DFT results

[CCSD(T)//ωB97X-D3(BJ)] gas-phase ion-pair formation e⁻ + InMe(SiMe3) → In(SiMe3)⁺ + CH3⁻ + e⁻ (remark: not checked against measurements): thermodynamic energy threshold E_thr at 0 K = 7.71 eV
[r2SCAN-D4//ωB97X-D3(BJ)] dissociative electron attachment to gas-phase NiF yielding F⁻ and Ni (remark: not checked against measurements; an electronic state is unsure): thermodynamic energy threshold E_thr at 0 K = 1.10 eV
[PBE0-D3(BJ)//ωB97X-D3(BJ)] reaction BBr3(thf)(g) + e⁻ → BBr2(thf)(g) + Br⁻(g), thf: tetrahydrofuran (remark: not checked against measurements): thermodynamic energy threshold E_thr at 0 K = 0.80 eV
[CCSD(T)//ωB97X-D3(BJ)] gas-phase dissociative ionization e⁻ + Te(iPr)F → Te(iPr)⁺ + F + 2 e⁻ (remark: not checked against measurements): thermodynamic energy threshold E_thr at 0 K = 11.70 eV
[r2SCAN-D4//ωB97X-D3(BJ)] gas-phase ion-pair formation e⁻ + ZrCp(OH)3 → Zr(OH)3⁺ + Cp⁻ + e⁻ (remark: not checked against measurements): thermodynamic energy threshold E_thr at 0 K = 8.43 eV
[ωB97M-V//ωB97X-D3(BJ)] reaction BF(NH2)(g) + e⁻ → B(NH2)⁺(g) + F⁻(g) + e⁻ (remark: not checked against measurements): thermodynamic energy threshold E_thr at 0 K = 11.15 eV
[B2GP-PLYP-D3(BJ)//ωB97X-D3(BJ)] the gas-phase dissociative ionization e⁻ + TiCl4(OH2) → TiCl3(OH2) + Cl⁺ + 2 e⁻ (remark: not checked against measurements): thermodynamic energy threshold E_thr at 0 K = 16.29 eV
[B2GP-PLYP-D3(BJ)//ωB97X-D3(BJ)] reaction SOI2(g) + e⁻ → SI2⁺(g) + O⁻(g) + e⁻ (remark: not checked against measurements): thermodynamic energy threshold E_thr at 0 K = 11.05 eV